DFT results

Q: What does r2SCAN give for WMoRuCu (Pmm2) (at 10 GPa)?
A: The a-axis lattice constant is 2.727 Å, the cell parameter along the b axis is 4.307 Å, the lattice parameter c is 4.683 Å, the crystallographic density D<sub>x</sub> is 13.42 g/cc, the average nearest-neighbor distance is 2.644 Å and the minimum first-shell coordination distance d<sub>min</sub> of W is 2.676 Å.

Task: estimate the HSEsol result for trigonal Ge<sub>3</sub>SSe<sub>5</sub> (P31m, no. 157).
Answer: calculated electronic band gap 0.4 eV

Q: What does r2SCAN give for AgLiIn2Te4 (I-4)?
A: The formation energy from the elements is -0.6 eV per atom.

Task: estimate the TPSS result for TaFe4Hg (F-43m) (on the lattice of TaFe4Zn).
Answer: D(E) averaged from about 0.2 eV below to about 0.2 eV above E<sub>F</sub> 0.695 states/eV per atom, near-E<sub>F</sub> spin polarization 5.03 % and maximum local spin moment 1.732 μ_B